DFT results

[r2SCAN on r2SCAN+rVV10 geometries] α-cristobalite SiO2 (101) with silanol number αOH = 4.9 nm⁻² (single silanols), C atom (in a molecule with no bond to the surface; bonded to 3 H and C; one of 2 alike) of intact adsorbed acetylacetone (enol), at a coverage of 0.61/nm²: ground-state Bader charge of C = -0.06 e, final-state partial charge on C from Bader analysis, including the charge of the core hole = -1.14 e, core-hole-induced increase in the adsorbate's Bader electron count (overestimates CT) = 0.06, range (max − min) of C 1s shifts over like atoms in the initial-state approximation = 0.15 eV
[r2SCAN on r2SCAN+rVV10 geometries] clean Ru(0001) surface, C atom (bonded to 2 H, N and C; C-N 1.45 Å, C-C 1.53 Å) of intact adsorbed Hf(NEtMe)4, at a coverage of 0.63/nm² (remark: the hole is probably overscreened in this small cell; a charge-transfer final state, so the main line may lie higher): final-state partial charge on C from Bader analysis, including the charge of the core hole = -0.70 e, core-hole-induced increase in the adsorbate's Bader electron count (overestimates CT) = 0.63